When an O atom (bonded to 1 In and 2 Ga at 1.86 to 2.11 Å) in a-In–Ga–Zn–O with cation ratio In:Ga:Zn = 1:4:1 (defect-free, quenched sample 7) is calculated with LAK on r2SCAN geometries (remark: such values missed their lab check; a learned potential made the glass), the quadrupole coupling C_Q of ¹⁷O is 5.17 MHz. We ran LAK on r2SCAN geometries on an O atom (bonded to 3 In; 3.43 Å from the defect) at interstitial H (charge -1; as a hydroxyl; nearest metals Zn at 2.3 Å, In at 2.5 Å, Zn at 2.5 Å, In at 2.7 Å and In at 3.0 Å) in a-In–Ga–Zn–O with cation ratio In:Ga:Zn = 3:1:1 (remark: such values missed their lab check; a learned potential made the glass; metals trap two of the electrons, and in HSE06 such forms are almost never as stable as charge +1) and found that its quadrupole coupling C_Q of ¹⁷O is 3.60 MHz.